Formula  Space group  Case  Method  Atomic volume [Å^3/atom]
ScAl₂Ga₂N₅  Imm2, #44  ordering with Imm2 symmetry, 40% of pairs unlike  HSE06  11.5